Simulation summary

Crystal, Symmetry, System, Theory, Remark, Result
InAl2N3, P-3m1, +3% uniaxial strain along [1-100], DFT-r2SCAN, -, ΔE vs. the undeformed cell 9.395 meV atom⁻¹; uniaxial normal stress (compression negative) 10.02 GPa
rhombohedral WS2, -, "+4.5% biaxial strain in the (0001) plane, other dimensions held", r2SCAN+D3(BJ), -, ΔE vs. the undeformed cell 65.64 meV atom⁻¹; mean in-plane normal stress in the tension-positive convention 12.04 GPa
AlSiCN, No. 156, +3% biaxial strain in the (11-20) plane, DFT-PBEsol, -, ΔE vs. the undeformed cell 26.73 meV atom⁻¹; mean in-plane normal stress in the tension-positive convention 13.33 GPa
orthorhombic MgSiN2, -, +1.5% biaxial strain in the (100) plane, DFT (LDA), -, ΔE vs. the undeformed cell 4.855 meV atom⁻¹; mean in-plane normal stress in the tension-positive convention 5.318 GPa
KTl2TaO4, Cm, -1% biaxial strain in the (001) plane, DFT-PBEsol, -, ΔE vs. the undeformed cell 0.678 meV atom⁻¹; mean in-plane normal stress in the tension-positive convention -0.528 GPa
Tl3In2Cl2Br3, No. 8, -1.2% biaxial strain in the (001) plane, DFT-PBEsol, -, ΔE vs. the undeformed cell 0.685 meV atom⁻¹; mean in-plane normal stress in the tension-positive convention -0.272 GPa
Cs2Li3At5, No. 12, +2.4% biaxial strain in the (100) plane, PET-MAD-S 1.6 (machine-learned potential), doubtful: it relaxed to a cell whose proportions differ from the given one's by over 8%, ΔE vs. the undeformed cell 2.323 meV atom⁻¹; mean in-plane normal stress in the tension-positive convention 0.245 GPa
MgHg3S2Te2, No. 160, +1% biaxial strain in the (0001) plane, DFT-r2SCAN, -, ΔE vs. the undeformed cell 1.442 meV atom⁻¹; mean in-plane normal stress in the tension-positive convention 0.759 GPa
LaScTa2O8, No. 5, -3% biaxial strain in the (100) plane, DFT-PBEsol, -, ΔE vs. the undeformed cell 22.51 meV atom⁻¹; mean in-plane normal stress in the tension-positive convention -10.29 GPa
CdCo2P2, No. 139, "+1.5% biaxial strain in the (100) plane, other dimensions held", MACE-MPA-0 (machine-learned potential), -, ΔE vs. the undeformed cell 5.009 meV atom⁻¹; mean in-plane normal stress in the tension-positive convention 3.792 GPa
BaSrO4, No. 65, +0.5% biaxial strain in the (100) plane, PBEsol+D3, -, ΔE vs. the undeformed cell 0.451 meV atom⁻¹; mean in-plane normal stress in the tension-positive convention 0.938 GPa
ZnGeO3, No. 38, +1% uniaxial strain along [010], DFT-r2SCAN, -, ΔE vs. the undeformed cell 0.904 meV atom⁻¹; uniaxial normal stress (compression negative) 2.048 GPa